| formula | symmetry | system | functional | remark | result |
|---|---|---|---|---|---|
| tetragonal ZrSiO4 | No. 141 | pair made of a vacancy on the O sublattice and substitutional F on the O site, charge -2, spin 1/2, about Cs symmetry, nucleus: Zr with 7 O at 2.23 to 2.79 Å and 1 Si at 2.52 Å, with the most spin | HSE06 | hardly checked against measurements for such a metal; much of the isotropic part may be the PAW potential's error; the isotropic part is numerically unsure by about 3 MHz; the orbital term is left out, and may be large; the isotropic part lacks core polarization | isotropic ⁹¹Zr hyperfine coupling a 81.0 MHz |
| CaTiO3 perovskite, 1 Ca replaced by K and 1 Ti replaced by Ta, 8 formula units | - | single SQS, zero stress, space group P1, pseudocubic axes with a ≤ b ≤ c | LDA | the same calculation in PBEsol on the r2SCAN+rVV10 structure missed its lab check | optical permittivity along a 6.17; optical permittivity along b 6.10; optical permittivity along c 6.15 |
| non-crystalline ZrO2 layer over a non-crystalline Al2O3 underlayer | - | Zr atom (bonded to 6 O at 2.07 to 2.29 Å; 2.1 Å from the defect's centre; 4.8 Å into the amorphous ZrO2 from the other interface) at an O vacancy (charge 0; 5.5 Å into the amorphous ZrO2 from the interface) in a stack | PBEsol ΔSCF on HSE06 geometries | atoms' shifts narrowly missed their lab check; one small model of the interface | core-level Zr 3d binding-energy shift (relative to the same atom without the defect) -0.93 eV; initial-state part of the Zr 3d shift (relative to the same atom without the defect) -0.40 eV; final-state (screening) part of the Zr 3d shift (relative to the same atom without the defect) -0.53 eV |
| CuBe | Pm-3m | in tension along [110], other stresses relaxed | r2SCAN | - | Young's modulus (at small strain) 219 GPa |